First-principles data

Task: estimate the SevenNet-l3i5 (machine-learned potential) result for a S atom occupying an O lattice site (S_{O}) in rhombohedral Ba2SrRuO6 [R-3] (substituted fraction x = 1/18) (remark: not the ground state).
Answer: substitution energy 2.29 eV

Q: What does PBEsol give for N substituting for O (site 1 of 4) in Cu2As2O7 [C2/c] (1 in 28) (remark: not the ground state; doubtful)?
A: The substitution energy is 3.53 eV.

Task: estimate the AM05 result for a Zn atom occupying a Ge lattice site (Zn_{Ge}) in hexagonal Nb2BGe [P63/mmc] (substituted fraction x = 1/8) (remark: doubtful: it includes the strain energy of another functional's geometry).
Answer: substitution energy 0.89 eV

Task: estimate the HSE06 result for a Hg atom occupying an In lattice site (Hg_{In}) (site 1 of 3) in tetragonal In5Al2As7 [I-4m2] (substituted fraction x = 1/10) (remark: doubtful: it includes the strain energy of another functional's geometry).
Answer: substitution energy 1.55 eV

Q: What does HSE06 give for a Mg atom occupying an In lattice site (Mg_{In}) (site 2 of 2) in tetragonal Sc12ZnIn3 [P4/mmm] (substituted fraction x = 1/6) (remark: doubtful: it includes the strain energy of another functional's geometry)?
A: The substitution energy is 1.40 eV.

Task: estimate the PET-OMat-S (machine-learned potential) result for a Br atom occupying a Te lattice site (Br_{Te}) in orthorhombic ScTeS [Cmcm] (substituted fraction x = 1/12).
Answer: substitution energy -1.23 eV

Task: estimate the MACE-MPA-0 (machine-learned potential) result for a Cd atom occupying a Ga lattice site (Cd_{Ga}) (next to 1 As and 3 P) in hexagonal Ga3P2As [P63mc] (substituted fraction x = 1/24).
Answer: substitution energy 0.77 eV

Task: estimate the LDA result for a Ge atom occupying a S lattice site (Ge_{S}) in orthorhombic SiS2 (substituted fraction x = 1/24) (remark: doubtful: it includes the strain energy of another functional's geometry).
Answer: substitution energy 2.73 eV

Task: estimate the LDA result for a Hf atom occupying a Pb lattice site (Hf_{Pb}) (site 1 of 2) in orthorhombic Pb3O4 [Pbam] (substituted fraction x = 1/12) (remark: doubtful: it includes the strain energy of another functional's geometry).
Answer: substitution energy -7.25 eV

Task: estimate the HSE06 result for Hf substituting for Mo (next to 1 Mo, 3 Ta and 4 W) in Ta2W3Mo4 [P-3m1] (1 in 16) (remark: doubtful: it includes the strain energy of another functional's geometry).
Answer: substitution energy 0.83 eV

Q: What does MS1 give for Se substituting for As in FrK2As [Fm-3m] (1 in 8) (remark: doubtful: it includes the strain energy of another functional's geometry)?
A: The substitution energy is -0.74 eV.

Task: estimate the PBEsol result for an As atom occupying a N lattice site (As_{N}) in theta-TaN [P-6m2] (substituted fraction x = 1/18).
Answer: substitution energy 5.26 eV

Task: estimate the r²SCAN+rVV10 result for Sb substituting for Se in HgAl2SeTe3 [P1] (1 in 5) (remark: doubtful: it includes the strain energy of another functional's geometry).
Answer: substitution energy 2.10 eV

Task: estimate the MACE-MPA-0 (machine-learned potential) result for a Sb atom occupying a Sn lattice site (Sb_{Sn}) in monoclinic Ba2ZnSn [P21/m] (substituted fraction x = 1/8) (remark: doubtful: it relaxed to a cell whose proportions differ from the given one's by over 8%).
Answer: substitution energy -0.89 eV

Q: What does PET-OMAD-S (machine-learned potential) give for a Sn atom occupying an Al lattice site (Sn_{Al}) in hexagonal LaPt3Al2 [P6/mmm] (substituted fraction x = 1/12)?
A: The substitution energy is 1.15 eV.

Task: estimate the HSE06 result for a Pt atom occupying a Te lattice site (Pt_{Te}) (4-fold site) in tetragonal Ga2Te5 [I4/m] (substituted fraction x = 1/20).
Answer: substitution energy -0.79 eV

Q: What does optB88-vdW give for a Ti atom occupying a Hf lattice site (Ti_{Hf}) (next to 4 C and 2 N) in tetragonal Hf2NbCN2 [I4mm] (substituted fraction x = 1/10) (remark: doubtful: it includes the strain energy of another functional's geometry)?
A: The substitution energy is 0.13 eV.

Q: What does PBEsol give for Si substituting for Sb in Zr6VSb2 [P31m] (1 in 6)?
A: The substitution energy is 0.15 eV.

Q: What does PBEsol give for a S atom occupying a N lattice site (S_{N}) in rhombohedral ThCdNAs [R-3m] (substituted fraction x = 1/8)?
A: The substitution energy is 0.45 eV.

Task: estimate the vdW-DF-cx result for a Nb atom occupying a Fe lattice site (Nb_{Fe}) in L12 Ni3Fe (substituted fraction x = 1/8) (remark: doubtful: it includes the strain energy of another functional's geometry).
Answer: substitution energy -0.59 eV

Q: What does r²SCAN+rVV10 give for a Cu atom occupying a Ni lattice site (Cu_{Ni}) in inverse spinel NiFe2O4 [Imma] (substituted fraction x = 1/4) (remark: doubtful: it includes the strain energy of another functional's geometry)?
A: The substitution energy is 1.10 eV.

Q: What does r2SCAN give for a C atom occupying a B lattice site (C_{B}) (4-fold site) in alpha-KB3H8 (substituted fraction x = 1/12)?
A: The substitution energy is 1.14 eV.

Task: estimate the BLYP+D3(BJ) result for a P atom occupying a Se lattice site (P_{Se}) (site 2 of 4) in trigonal In5Ga3Te4Se4 [P3m1] (substituted fraction x = 1/12) (remark: doubtful: it includes the strain energy of another functional's geometry).
Answer: substitution energy 1.31 eV

Task: estimate the r2SCAN result for a Mg atom occupying a Ti lattice site (Mg_{Ti}) in orthorhombic CaTi2O4 [Cmcm] (substituted fraction x = 1/12).
Answer: substitution energy -0.35 eV

Task: estimate the MACE-MPA-0 (machine-learned potential) result for a Zn atom occupying a Cu lattice site (Zn_{Cu}) (6-fold site) in cubic LaCu7O12 [Im-3] (substituted fraction x = 1/14).
Answer: substitution energy -1.11 eV

Task: estimate the HSE06 result for a Cd atom occupying a Zn lattice site (Cd_{Zn}) in cubic BeZn3Te4 [P-43m] (substituted fraction x = 1/12) (remark: doubtful: it includes the strain energy of another functional's geometry).
Answer: substitution energy 0.17 eV

Task: estimate the BEEF-vdW result for a Hf atom occupying a Po lattice site (Hf_{Po}) in cubic Cs2PoI6 [Fm-3m] (substituted fraction x = 1/4).
Answer: substitution energy -3.37 eV

Task: estimate the rVV10 result for a Cl atom occupying an I lattice site (Cl_{I}) in orthorhombic AuI [Cmme] (substituted fraction x = 1/16).
Answer: substitution energy 0.00 eV

Q: What does PBEsol give for a Ga atom occupying a Si lattice site (Ga_{Si}) in akimotoite (MgSiO3) [R-3] (substituted fraction x = 1/8)?
A: The substitution energy is 5.12 eV.

Task: estimate the PBEsol result for a K atom occupying a Sr lattice site (K_{Sr}) in cubic BaSr2O [Fd-3m] (substituted fraction x = 1/16) (remark: doubtful).
Answer: substitution energy 1.19 eV

Task: estimate the r2SCAN result for a Sn atom occupying a Si lattice site (Sn_{Si}) in trigonal Sc3PdAl3Si2 [P31m] (substituted fraction x = 1/6).
Answer: substitution energy 0.82 eV

Q: What does HSE06 give for a Ge atom occupying a Sn lattice site (Ge_{Sn}) in tetragonal Ag5InSn [P4/mmm] (substituted fraction x = 1/4) (remark: doubtful)?
A: The substitution energy is 0.33 eV.